Calculated properties

- cyclo[CCH(O)CH2CH2CCHCH2CH](ads) on Ir(111): optB88-vdW//rev-vdW-DF2 (remark: the same calculation in rev-vdW-DF2 missed its lab check) E_form (ref. H2O(g), CH4(g), H2(g)) 6.71 eV
- O adatom on Rh(111) already carrying 2.0 CH2CHCH2 species/nm², 1.01 nm² cell: RPBE//rev-vdW-DF2 (remark: the same calculation in rev-vdW-DF2 missed its lab check on clean surfaces) E_form using H2O gas and H2 gas as references 0.59 eV, coverage-induced change in adsorption energy from the clean surface (positive if weaker) -0.02 eV
- COOH adsorbed on Si-terminated C54-TiSi2(111): rev-vdW-DF2 (remark: this method missed its lab check) E_form (ref. H2O(g), CH4(g), H2(g)) 1.74 eV
- interstitial O2 molecule in amorphous In-Ga-Zn oxide (In:Ga:Zn = 1:2:1), at a site beside a void where it rests at charge 0 as a triplet O2 molecule, with O bonded to no metal, and O bonded to Zn at 2.32 Å, Fermi level at the conduction band minimum, against O2 gas: hybrid DFT (HSE06) (remark: a learned potential made the glass; not checked against measurements, and a related check on crystals missed; without dispersion; one site in one model) E_f (q = 0) 1.66 eV, E_f (q = -1) 0.64 eV, E_f (q = -2) 0.12 eV
- interstitial O2 in low-density a-InGaZnO4 (4.75 g/cm³), at a site beside a void where it rests at charge 0 as a triplet O2 molecule, with O bonded to no metal, and O bonded to no metal, Fermi level at the conduction band minimum, against O2 gas: HSE06 (relaxed in HSE06) (remark: a learned potential made the glass; not checked against measurements, and a related check on crystals missed; without dispersion; one site in one model) E_f (q = -1) -0.70 eV
- Cl on O's site in amorphous In-Zn oxide (In:Zn = 1:5), at an O site originally bonded to Zn at 2.00 Å, Zn at 2.11 Å, In at 2.15 Å, In at 2.21 Å, Fermi level at the conduction band minimum, against ½Cl2 and ½O2: hybrid DFT (HSE06) (remark: a learned potential made the glass; not checked against measurements; one site in one model) E_f (q = +1) 1.10 eV
- NbF surface species on a NbSi2(10-12) slab with silicon termination: optB88-vdW//rev-vdW-DF2 (remark: the same calculation in rev-vdW-DF2 missed its lab check) formation energy E_f with respect to solid niobium and gaseous HF and H2 -1.86 eV
- N_O defect in a-In-Ga-Zn-O with a cation ratio of In:Ga:Zn = 5:1:6, at an O site originally bonded to Ga at 1.84 Å, In at 2.06 Å, In at 2.16 Å, Fermi level at the conduction band minimum, against ½N2 and ½O2: HISS (remark: a learned potential made the glass; not checked against measurements, and a related check on crystals missed; a single hole may be bound too weakly; one site in one model) E_f (q = 0) 4.70 eV